First-principles data

Within ωB97M-V//ωB97X-D3(BJ), the reaction IrO2Cl⁺(g) → IrO2⁺(g) + Cl(g) (remark: not checked against measurements) is found to have a dissociation energy at 0 K of 3.45 eV. removal of one neutral oxygen atom from gaseous ReO2(NH2)⁻ to leave ReO(NH2)⁻ was studied in ωB97M-V//ωB97X-D3(BJ) (remark: not checked against measurements; a ground state's spin is unsure), where its dissociation energy at 0 K equals 7.27 eV. the gas-phase dissociation InF3(NHMe2)⁻ → InF2(NHMe2)⁻ + F was studied in ωB97M-V//ωB97X-D3(BJ) (remark: not checked against measurements), where its dissociation energy at 0 K equals 3.64 eV. the gas-phase dissociation W(NtBu)(NMe2)⁻ → W(NtBu)⁻ + NMe2 was studied in ωB97M-V//ωB97X-D3(BJ) (remark: not checked against measurements; a ground state's spin is unsure), where its dissociation energy at 0 K equals 3.97 eV.